Computed values

Formula	Functional	Remark	Result
amorphous Sb36Ge14Te50	r2SCAN with HSE06's shift	a learned potential made the glass; this method failed a lab check: Tauc gap, between like materials	calculated Tauc-plot optical bandgap 0.527 eV
a-Zr22.7Si10.7O66.7	r2SCAN with HSE06's shift	a learned potential made the glass	calculated Tauc-plot optical bandgap 5.24 eV; RI at 633 nm 1.972
amorphous Al34Zr24Ti22Si20 oxide	r2SCAN meta-GGA	a learned potential made the glass	zero-frequency dielectric constant 12.5
a-GeAsSbSe (atomic ratio Ge:As:Sb:Se = 11.5:12:24:52.5)	HSE06 hybrid DFT	a learned potential made the glass	calculated gap without tail states 1.84 eV
a-AsSbTeSe (atomic ratio As:Sb:Te:Se = 12:19:38:31)	r2SCAN with HSE06's shift	a learned potential made the glass; this method failed a lab check: Tauc gap, between like materials	calculated Tauc-plot optical bandgap 0.885 eV
amorphous Hf37Zn37Ta26 oxide	r2SCAN with HSE06's shift	a learned potential made the glass	calculated Tauc-plot optical bandgap 4.78 eV; RI at 633 nm 2.083
amorphous Si74H26 at 2.096 g/cm³	r2SCAN+rVV10	a learned potential made the glass	modulus of elasticity 81.8 GPa; ⟨CN⟩ 4.00; mean bond length ⟨d⟩ 2.340 Å; energy of formation from the elements 0.213 eV per atom; pressure 1.9 GPa
a-In33.3Zn5.3Ge2O59.3	r2SCAN with HSE06's shift	a learned potential made the glass	RI at 633 nm 2.143